[DD-RSH-CAM] KLiSnS2 (space group C2/m), at 2 GPa: calculated smallest direct gap = 3.122 eV
[HSE06] BaCF (space group C2/m, No. 12), (001) in-plane biaxial strain of +1.2%: calculated smallest direct gap = 4.732 eV
[r2SCAN] InAl4P3As2 (space group R3m, No. 160), P = 1.5 GPa: calculated band-gap energy = 1.47 eV
[r2SCAN+D3(BJ)] BTe (space group R-3m, No. 166): volume per atom = 20.7 A^3/atom